Computed values

- TiN [Fm3̄m], freestanding 5.08 nm (100) film, thickness of 24 atomic planes: r2SCAN (remark: this method missed its lab check on elements' work functions) Φ 2.80 eV
- clean W(110) surface, N atom (in C12H30MoN4; bonded to 2 C and Mo) of reacted Mo(NtBu)2(NMe2)2 (split into C10H24MoN3 (on W) and C2H6N (on W)), adsorbate coverage of 0.67 per nm²: PBEsol ΔSCF on r2SCAN+rVV10 geometries (remark: its lab check passed, but had no case like this; other products may be lower) N 1s core-level binding energy (CLBE, Fermi-level reference, aligned to one measured peak) 397.99 eV
- α-cristobalite SiO₂(101) surface with 4.9 single silanol groups per nm², band of the rock of CH3 bonded to Si (the 3rd highest in wavenumber of 3 such; one mode per cell) at the reacting site before the step O-SiMe3* + MgCp2 → O-Mg(C5H5)* + Si(C5H5)Me3 (earlier: SiMe3(NMe2) binds at O-H and loses NMe2 as HNMe2), cell area 1.6 nm²: PBEsol (remark: not checked against measurements; less sure, as it couples to atoms that were held; rough, from few k-points) infrared intensity per cell, sum of the two in-plane polarizations 1.4 km/mol
- SiC [F4̄3m], interstitial F at the core of the 90° Shockley partial dislocation with Si core atoms, Burgers vector 1/6⟨112⟩, line along ⟨110⟩, glide plane (111), core structure: glide set, with the double-period reconstruction, one defect per 12.3 Å of line: r2SCAN (remark: this method missed its lab check in Si) binding energy to the dislocation (positive = attractive) at a Fermi level 0.52 eV above the VBM 4.25 eV, binding energy to the dislocation (positive = attractive) at a Fermi level 1.72 eV above the VBM 2.36 eV
- BPSG (Si₂₈B₆P₄O₇₅ model, Si:B:P = 14:3:2), reaction Si-O + CH3OH → Si-OCH3 + H-O of one molecule with one Si-O bond, transition state for attack on a representative 1.61 Å Si–O bond, attacked Si coordinated by 4 O, leaving O by 2 Si at 137° to that bond: r2SCAN+rVV10 (remark: the glass is a bond-switching model; the highest of 2 saddles) net Bader charge of the silicon atom under attack 3.26 e, Bader charge on the leaving O atom -1.54 e, net atomic charge of the molecule's O from Bader analysis -1.35 e, QTAIM charge of the transferred H atom 0.68 e
- Ge-I, substitutional bismuth paired with substitutional carbon, at the measured lattice, charge 0, spin 1/2, about C3v symmetry, nucleus: Ge with 3 Ge at 2.43 Å and 1 Bi at 2.72 Å, 4.47 Å from the atom with the most spin, mean of 3 alike: HSE06 (remark: the isotropic part lacks core polarization) isotropic ⁷³Ge hyperfine constant -18.6 MHz, anisotropic ⁷³Ge hyperfine coupling constant b (A∥ = a + 2b) -3.79 MHz
- fluorinated cubic bixbyite Y₂O₃(111) (bridging F: 3.1 nm⁻²), etch step *YF2 + HF(g) → *YF2-F + H (on 1 O) (HF splitting its H-F bond), 1.94 nm² surface cell: r2SCAN+rVV10 slab HOMO energy vs. vacuum before the reaction step -6.08 eV, slab conduction band minimum (CBM) including surface states, relative to vacuum, before reaction -1.84 eV
- monoclinic ZrO2 [P21/c], Fe on Zr's site, net spin 5 μB at charge +1 and 4 μB at charge 0: DD-r2SCAN (remark: the spin is unsure) generalized coordinate change ΔQ, charge states +1/0 2.88 amu^½ Å, maximum atomic displacement between charge states +1 and 0 0.22 Å
- a-Ga-Zn-O (cation ratio Ga:Zn = 2:1), Ga atom (bonded to 4 O; 3.65 Å from the defect) at an O vacancy (charge +2; the missing O was bonded to 2 Ga and 2 Zn; nearest metals Ga at 2.1 Å, Ga at 2.3 Å, Zn at 2.4 Å, Zn at 2.7 Å and Ga at 3.6 Å): HSE06 on r2SCAN geometries (remark: such values missed their lab check; a learned potential made the glass) C_Q(⁷¹Ga) 15.3 MHz
- Hf in place of one Zr atom 4.3 Å below the Si-terminated ZrSi2(021) surface, axes c < a < b: BEEF-vdW on rescaled rev-vdW-DF2 geometries (remark: the same calculation in rev-vdW-DF2 missed its lab check on pure metals) substitutional energy of Hf at the Zr site (μ_Hf and μ_Zr from the pure solids) 0.27 eV, seg. energy (ref. like site at depth 4.6 Å, negative favors this site) 0.01 eV
- Hf₀.₅Zr₀.₅O₂ in the tetragonal P42/nmc structure with Ho replacing 12.5% of the cations, charge-balanced by vacancies on 3.12% of the O sites, zero external stress, random alloy modelled by one Hf₁₄Zr₁₄Ho₄O₆₂ SQS: r2SCAN (remark: not checked against measurements) pseudocubic lattice parameter, shortest axis 5.122 Å, intermediate axis length of the pseudocubic unit cell 5.125 Å, longest pseudocubic lattice parameter 5.174 Å
- β-Si₃N₄, silicon-site boron paired with silicon-site germanium, charge 0, spin 1/2, about Cs symmetry, nucleus: Si with 4 N at 1.72 to 1.74 Å, 3.5 Å from the atom with the most spin, mean of 2 alike: PBEsol on HSE06 geometries (remark: the isotropic part lacks core polarization) Si-29 contact hyperfine constant 3.52 MHz, ²⁹Si anisotropic HFCC A_aniso (A∥ = A_iso + 2A_aniso) -0.33 MHz